Si dangling bond (backed by three C) with added O near the interface of nitrided SiO2 on the polar faces of 4H-SiC, 0.7 Å into the 4H-SiC from interface 1 (4H-SiC Si face (0001), SiO₂ nitrided) by r2SCAN (remark: one site in one model; shallow levels aren't counted; a lower structure may be missing; the passivant also bonds to other atoms) => stable charge across the gap of 4H-SiC -1 e